Computed values

CaLa2TiO6 [P2_1/c, no. 14], -1.5% uniaxial strain parallel to [010]
functional: GGA-PBEsol
energy relative to the unstrained structure: 1.438 meV per atom
uniaxial stress (tension positive): -2.179 GPa

ordered W0.5Mo0.5Se2, sheet, +3% equibiaxial in-plane strain
functional: GGA-PBEsol
energy relative to the unstrained structure: 23.60 meV per atom
avg. in-plane σ_2D (tension > 0): 3.927 N/m

dicopper antimonide [P4/nmm, no. 129], -0.5% uniaxial strain parallel to [110]
functional: PET-OMAD-S (machine-learned potential)
energy relative to the unstrained structure: 0.101 meV per atom
uniaxial stress (tension positive): -0.421 GPa

rock-salt calcium selenide, +2.25% [001]/[110] shear strain
functional: r2SCAN meta-GGA
energy relative to the unstrained structure: 1.202 meV per atom
shearing stress: 0.668 GPa

Y2ScInN4 [P2/m, no. 10], -0.8% biaxial strain parallel to (001)
functional: PET-OMat-S (machine-learned potential)
energy relative to the unstrained structure: 2.027 meV per atom
average in-plane normal stress (+ tensile, − compressive): -3.027 GPa

CaCo2O4 [Cmcm, no. 63], -0.75% biaxial strain parallel to (001)
functional: MACE-MPA-0 (machine-learned potential)
energy relative to the unstrained structure: 0.618 meV per atom
average in-plane normal stress (+ tensile, − compressive): -1.245 GPa

ordered Cd0.5Zn0.5S [P3m1, no. 156], -1.2% uniaxial strain parallel to [1-100]
functional: GGA-PBEsol
energy relative to the unstrained structure: 0.684 meV per atom
uniaxial stress (tension positive): -0.760 GPa

β-tungsten disilicide, -4.5% equibiaxial strain in (0001), other strain components zero
functional: GGA-PBE
energy relative to the unstrained structure: 103.1 meV per atom
average in-plane normal stress (+ tensile, − compressive): -30.16 GPa

Mg5Cd2O7 [C2/m, no. 12], -1% biaxial strain parallel to (001)
functional: GGA-PBEsol
energy relative to the unstrained structure: 1.951 meV per atom
average in-plane normal stress (+ tensile, − compressive): -3.058 GPa

ordered AlP0.5Sb0.5 [P-4m2, no. 115], under uniaxial strain of +2.4% in the [100] direction, other dimensions fixed
functional: PET-OMat-S (machine-learned potential)
energy relative to the unstrained structure: 5.364 meV per atom
uniaxial stress (tension positive): 2.707 GPa

ordered W0.75Mo0.25O3 [P4, no. 75], -1% biaxial strain parallel to (001)
functional: PET-OMAD-S (machine-learned potential)
energy relative to the unstrained structure: 1.259 meV per atom
average in-plane normal stress (+ tensile, − compressive): -1.544 GPa

MnCoNi6 [P4/mmm, no. 123], +3% biaxial strain parallel to (001)
functional: MEAM (force field)
energy relative to the unstrained structure: 12.83 meV per atom
average in-plane normal stress (+ tensile, − compressive): 5.925 GPa

CuPt-ordered Ga0.5Al0.5As, -3% uniaxial strain parallel to [0001]
functional: CHGNet 0.3.0 (machine-learned potential)
energy relative to the unstrained structure: 1.737 meV per atom
uniaxial stress (tension positive): -0.872 GPa

GeSi4C4Sn [R3m, no. 160], -0.8% biaxial strain parallel to (0001)
functional: GGA-PBE
remark: doubtful
energy relative to the unstrained structure: 1.946 meV per atom

CuPt-ordered InAs0.5Sb0.5, +1.5% biaxial strain parallel to (10-10)
functional: GGA-PBEsol
energy relative to the unstrained structure: 3.682 meV per atom
average in-plane normal stress (+ tensile, − compressive): 1.255 GPa

Be2MgZn2O5 [Cm, no. 8], +3% equibiaxial strain in (001), other strain components zero
functional: GGA-PBEsol
energy relative to the unstrained structure: 17.24 meV per atom
average in-plane normal stress (+ tensile, − compressive): 9.382 GPa

chalcopyrite CuGaSe2 [I-42d], +2% biaxial strain in the (001) plane
functional: GGA-PBE
energy relative to the unstrained structure: 4.085 meV per atom
average in-plane normal stress (+ tensile, − compressive): 1.440 GPa

Sn2BiSb3Te8 [Cm, no. 8], +1.5% biaxial strain parallel to (100)
functional: rev-vdW-DF2
energy relative to the unstrained structure: 2.855 meV per atom
average in-plane normal stress (+ tensile, − compressive): 0.914 GPa

matlockite-type BaFCl, +1.6% biaxial strain parallel to (001)
functional: PBE+D3(BJ)
energy relative to the unstrained structure: 2.220 meV per atom
average in-plane normal stress (+ tensile, − compressive): 0.873 GPa

ordered NiGe0.5Si0.5 [Pmn2_1, no. 31], under uniaxial strain of +2% in the [100] direction, other dimensions fixed
functional: PET-OMAD-S (machine-learned potential)
energy relative to the unstrained structure: 2.954 meV per atom
uniaxial stress (tension positive): 3.753 GPa

h-BN-type magnesia, +0.75% uniaxial strain parallel to [0001]
functional: DFT-LDA
energy relative to the unstrained structure: 0.457 meV per atom
uniaxial stress (tension positive): 1.798 GPa

Ag4Cu3Al [Pmm2, no. 25], +1% biaxial strain parallel to (100)
functional: EAM (force field)
energy relative to the unstrained structure: 1.613 meV per atom
average in-plane normal stress (+ tensile, − compressive): 1.685 GPa

trirutile lithium hexafluorotitanate, -3% biaxial strain parallel to (001)
functional: PET-MAD-S 1.6 (machine-learned potential)
energy relative to the unstrained structure: 7.844 meV per atom
average in-plane normal stress (+ tensile, − compressive): -4.181 GPa

PbSiGe6 [Amm2], +1.6% uniaxial strain along [010]
functional: PBEsol+D3
energy relative to the unstrained structure: 1.855 meV per atom
uniaxial stress (tension positive): 1.470 GPa

SnGeSi8C10 [Pm, no. 6], +3.6% [001]/[010] shear strain
functional: PET-MAD-S 1.6+D3(BJ) (machine-learned potential)
energy relative to the unstrained structure: 5.896 meV per atom
shearing stress: 4.815 GPa

NaYAsBr [P4/mmm, no. 123], -3% biaxial strain parallel to (001)
functional: r2SCAN meta-GGA
energy relative to the unstrained structure: 25.33 meV per atom
average in-plane normal stress (+ tensile, − compressive): -5.596 GPa

magnesium sulphate [Cmcm, no. 63], -2.25% uniaxial strain parallel to [010]
functional: PET-MAD-S 1.6 (machine-learned potential)
energy relative to the unstrained structure: 2.108 meV per atom
uniaxial stress (tension positive): -2.726 GPa

Ga2SiTe [P3m1, no. 156], +2% biaxial strain parallel to (0001)
functional: PBE+D4
energy relative to the unstrained structure: 8.225 meV per atom
average in-plane normal stress (+ tensile, − compressive): 2.582 GPa

arsenic, sheet, +2% equibiaxial in-plane strain
functional: PET-OMAD-S (machine-learned potential)
energy relative to the unstrained structure: 5.689 meV per atom
avg. in-plane σ_2D (tension > 0): 1.094 N/m

SrCaSTe [R3m, no. 160], +2% uniaxial strain parallel to [0001]
functional: MACE-MPA-0 (machine-learned potential)
energy relative to the unstrained structure: 1.978 meV per atom
uniaxial stress (tension positive): 1.063 GPa

Sb4GaVO10 [Cm], -0.8% biaxial strain in the (001) plane
functional: PET-OMat-S (machine-learned potential)
energy relative to the unstrained structure: 0.652 meV per atom
average in-plane normal stress (+ tensile, − compressive): -0.849 GPa

HfNb3Si4 [Pm, no. 6], +2.4% uniaxial strain parallel to [100]
functional: PET-OMat-S (machine-learned potential)
energy relative to the unstrained structure: 7.441 meV per atom
uniaxial stress (tension positive): 5.976 GPa